Q: What does r²SCAN give for KNa2Cu3P2 in R-3m?
A: The energy of formation is -0.4 eV/atom.

Q: What does DD-r2SCANH give for K3TiS4 in Pmm2?
A: The calculated band gap is 2.5 eV.

Task: estimate the HSE06 result for Mg2GaTaO6 in R3.
Answer: energy of formation -2.7 eV/atom

Q: What does r²SCAN give for Sr4MnO5 in R-3m?
A: The largest atomic moment is 4.30 μB, the magnetisation is 0.00 T and the lead of parallel spins over the best other order is -68 meV per magnetic atom.